{"compound": "the reaction SiH4* → SiH3* + H* on Mo(110) precovered with 5.3 Cl per nm²", "system": "1.12 nm² cell", "method": "optB88-vdW//rev-vdW-DF2", "remark": "the same calculation in rev-vdW-DF2 missed its lab check on clean surfaces' barriers; the layer rearranges into a higher form than its reference, and a lower one may exist", "transition-state energy relative to the separately adsorbed products [eV]": 0.52, "apparent activation energy relative to the gas-phase reactant [eV]": -1.38}